Computed values

| formula | symmetry | case | theory | N(E) within ~0.2 eV of EF [states/eV per atom] | average Fermi velocity [10⁵ m/s] | E_strained − E_unstrained [meV per atom] | ⟨σ∥⟩ (tension positive) [GPa] |
|---|---|---|---|---|---|---|---|
| AgIn | P4/mmm | +2% biaxial strain in the (110) plane | DFT (LDA) | 0.326 | 12.50 | 4.048 | 1.726 |